Calculated properties

orthorhombic HfNb11 [Cmmm] by DFT (r2SCAN) -> plasma frequency 6.04 eV, rms Fermi velocity 4.26 ×10⁵ m/s, resistivity times mean free path 6.24 ×10⁻¹⁶ Ω m², lowest plasma frequency 5.48 eV, highest plasma frequency 6.90 eV, resistivity times mean free path along best axis 4.77 ×10⁻¹⁶ Ω m²